First-principles data

In experiments on AlN (P63mc), the longitudinal speed of sound is 10.79 km/s (ceramic, average over several tests, plate impact tests) and the transverse speed of sound is 6.27 km/s (ceramic, hot pressed, 1% porosity). In experiments on AlN (wurtzite, P63mc), the Debye temperature is 1150 K.
Task: estimate the LDA result for B1 aluminium nitride.
Answer: longitudinal sound speed in the polycrystalline material 11.99 km/s, v$_{t}$ (polycrystal) 7.738 km/s and θ$_{D}$ from the mean sound velocity 1259 K

Task: estimate the EAM (force field) result for CoCuAl (No. 216).
Answer: longitudinal sound speed in the polycrystalline material 4.704 km/s, v$_{t}$ (polycrystal) 0.914 km/s and θ$_{D}$ from the mean sound velocity 125.2 K

Task: estimate the PBEsol result for Ru$_{3}$Al$_{2}$Si (No. 164).
Answer: longitudinal sound speed in the polycrystalline material 7.031 km/s, v$_{t}$ (polycrystal) 3.900 km/s and θ$_{D}$ from the mean sound velocity 553.0 K

Measurements on CdO (Fm-3m) find a Debye temperature of 450 K.
Task: estimate the MACE-MPA-0 (machine-learned potential) result for CdO (Fm-3m).
Answer: longitudinal sound speed in the polycrystalline material 4.779 km/s, v$_{t}$ (polycrystal) 2.318 km/s and θ$_{D}$ from the mean sound velocity 324.9 K

In the lab, Ge (Fd-3m) shows a longitudinal speed of sound of 5.5 km/s (single crystal), a transverse speed of sound of 3.207 km/s (cubic, 0 K) and a Debye temperature of 374 K (diamond, 300 K).
Task: estimate the PW91 result for germanium (remark: doubtful).
Answer: longitudinal sound speed in the polycrystalline material 4.795 km/s, v$_{t}$ (polycrystal) 2.863 km/s and θ$_{D}$ from the mean sound velocity 327.4 K

Q: What does PBEsol give for zinc-blende SiGe?
A: The longitudinal sound speed in the polycrystalline material is 6.266 km/s, the v$_{t}$ (polycrystal) is 3.792 km/s and the θ$_{D}$ from the mean sound velocity is 445.8 K.

Task: estimate the PET-MAD-S 1.6 (machine-learned potential) result for Al$_{4}$AsP$_{2}$Sb (No. 38).
Answer: longitudinal sound speed in the polycrystalline material 6.008 km/s, v$_{t}$ (polycrystal) 3.423 km/s and θ$_{D}$ from the mean sound velocity 397.0 K

In experiments on CdSe (P63mc), the longitudinal speed of sound is 3.86 km/s (300 K), the transverse speed of sound is 1.59 km/s and the Debye temperature is 180 K.
Q: What does PBE give for sphalerite-type cadmium(II) selenide?
A: The longitudinal sound speed in the polycrystalline material is 3.495 km/s, the v$_{t}$ (polycrystal) is 1.674 km/s and the θ$_{D}$ from the mean sound velocity is 180.7 K.

Q: What does LDA give for MnZnS$_{2}$ (No. 123)?
A: The longitudinal sound speed in the polycrystalline material is 5.562 km/s, the v$_{t}$ (polycrystal) is 3.189 km/s and the θ$_{D}$ from the mean sound velocity is 428.8 K.

Q: What does PBEsol give for AlInB$_{3}$N$_{5}$ (No. 8)?
A: The longitudinal sound speed in the polycrystalline material is 9.749 km/s, the v$_{t}$ (polycrystal) is 5.618 km/s and the θ$_{D}$ from the mean sound velocity is 921.0 K.

Task: estimate the PET-OMat-S (machine-learned potential) result for In3Al2GaN6 (Cm).
Answer: longitudinal sound speed in the polycrystalline material 6.630 km/s, v$_{t}$ (polycrystal) 3.716 km/s and θ$_{D}$ from the mean sound velocity 519.1 K

Task: estimate the PET-MAD-S 1.6 (machine-learned potential) result for Al$_{6}$Sb$_{2}$PAs$_{3}$ (No. 157).
Answer: longitudinal sound speed in the polycrystalline material 5.474 km/s, v$_{t}$ (polycrystal) 3.114 km/s and θ$_{D}$ from the mean sound velocity 354.5 K